| Compound | Symmetry | Case | Functional | Remark | Result |
|---|---|---|---|---|---|
| AgAl | P4/mmm | - | r²SCAN | - | DOS within ~0.2 eV of E_F 0.323 states/eV per atom |
| ordered Ge₀.₀₆₂₅Si₀.₉₃₇₅ | Amm2 | neutral silicon self-interstitial, Si-rich environment, 32 atoms per supercell | GGA-PBEsol | - | ΔE_f 3.18 eV |
| Cd₄O₂SeS | I-4 | - | r²SCAN | - | volume per atom 21.1 A^3/atom |
| Yb3Si5 | P31m | - | BEEF-vdW | - | DOS within ~0.4 eV of E_F 0.372 states/eV per atom |
| BaPd₂Al₅ | Immm | - | r²SCAN+SOC | doubtful: it includes the strain energy of another functional's geometry | formation energy -0.64 eV atom⁻¹ |
| TiPtO₄ | I4₁md | (100) slab, film 9.7 angstroms in thickness | r²SCAN | - | avg. NN distance r_NN 1.915 angstrom; film thickness t from the outermost nuclear positions 9.056 angstrom; closest atom–atom distance 1.805 angstrom |
| Ni6Zn2Ge | P-62m | - | r²SCAN+rVV10 | - | formation energy -0.13 eV atom⁻¹ |
| Pt₂Ag₃ | R-3m | - | r²SCAN+SOC | doubtful: it includes the strain energy of another functional's geometry | formation energy -0.05 eV atom⁻¹ |
| In₂GeSiO₇ | Cm | tin atom occupying an indium lattice site, 1 out of 6 | r²SCAN+D3(BJ)-ATM+SOC | - | energy of substitution 1.78 eV |
| Mg6PtGa2 | P-62m | (10-10) surface, 20.1 Å film | LDA | doubtful: it includes the strain energy of another functional's geometry | surface formation energy 0.95 J m-2 |
| RhCo₄ | P-6m2 | - | GGA-PBEsol | - | C13 131.9 GPa; C33 457.0 GPa; C44 104.8 GPa; max. atomic spin moment m_s 1.846 μ_B; polycrystalline Poisson's ratio ν (Hill average) 0.285 |
| Mn₅FeCo₆ | Cmmm | neutral vacant cobalt site (next to 2 Fe and 6 Mn), 36-atom simulation cell | r²SCAN | - | average nearest-neighbor outward relaxation at the defect site -0.062 angstrom; greatest distance moved by any host atom 0.079 angstrom |
| CoNi2Au3Sn6 | C2/m | - | SevenNet-0 (machine-learned potential) | - | incompressibility 94 GPa |
| InGaSTe | R3m | - | PET-MAD-S 1.6+D3(BJ) (machine-learned potential) | - | volume per atom 28.2 A^3/atom |
| Cs₂MgBr₂Cl₂ | I4/mmm | - | LDA | - | volume per atom 30.5 A^3/atom |
| ScGe | C2/c | - | GGA-PBEsol | - | DOS within ~0.4 eV of E_F 0.510 states/eV per atom |